CdTlNaCl6 [P-31c] by r2SCAN+rVV10 -> conduction-band effective mass parallel to the ab plane 0.88 m0, c-axis electron effective mass 0.93 m0
Ta2BaO6 [Pbam] by DFT-r2SCAN -> mean Ba Bader volume 23.1 Å³, mean Ta Bader volume 9.2 Å³, mean O Bader volume 13.9 Å³